transition-state theory on rev-vdW-DF2//r2SCAN+rVV10 (no better than guessing on published processes) run on bare Ru(0001) surface relative to amorphous SiO2 with 4.1 OH nm⁻², initial uptake of (2,4-dimethylpentadienyl)(ethylcyclopentadienyl)ruthenium after the inhibitor trimethoxy(propyl)silane (100 Pa; a full layer wherever it stays), precursor at 10 Pa (remark: this method missed its lab check on sticking probabilities; first steps on ideal surfaces, not a film's selectivity; one patch of a glass that a learned potential made; the slab has a lower form; this approach missed its lab check on selectivity; uptake on Ru(0001) may be too high; uptake on SiO2 is rough) finished: log10 of the uptake rate on Ru(0001) over that on SiO2 (250 °C) = -8.8, log10 of the uptake rate on Ru(0001) over that on SiO2 (350 °C) = -8.3